Computed values

r²SCAN+rVV10 run on bare Ge(100) in the p(2×2) buckled-dimer reconstruction, surface Ge atom (bonded to 3 Ge, and to Co of the adsorbate; 0.5 Å below the adsorbate-free surface's top heavy atom) beside intact adsorbed CoCp(CO)2, surface coverage 0.78 nm⁻² finished: shortest Ge–Ge bond = 2.50 angstrom, Ge-Ge bond length (max) = 2.59 angstrom, length of the Ge-Co bond to the adsorbed species = 2.60 angstrom